DFT results

Formula, Space group, Functional, Remark, Result
ordered CaZn3Si0.5Ge0.5, "Amm2, orthorhombic", PET-OMat-S (machine-learned potential), -, "modulus of rigidity (Hill average) 37.11 GPa; modulus of elasticity (Hill average) 92.37 GPa; Poisson's ratio (Voigt–Reuss–Hill average) 0.245; speed of sound (longitudinal, polycrystalline) 4.660 km s⁻¹; S-wave velocity of the polycrystalline material 2.709 km s⁻¹; θD^el 336.4 K"
ordered Mg0.2Cd0.4Hg0.4Se, "R3m, rhombohedral", optB88-vdW, doubtful: it includes the strain energy of another functional's geometry, formation energy -0.62 eV per atom